Calculated properties

Crystal & Symmetry & Case & Functional & Remark & E$_m$ in the (010) plane [eV] & Upper-bound activation energy for migration in three dimensions [eV] & Solution energy at the highest saddle point, relative to bulk Fe [eV] \\
\hline
zirconium silicide ZrSi$_2$ & Cmcm, no. 63 & migration of the Fe interstitial, axis convention c < a < b & PBEsol on r2SCAN geometries & not checked against measurements & 4.01 & 5.35 & 2.84 \\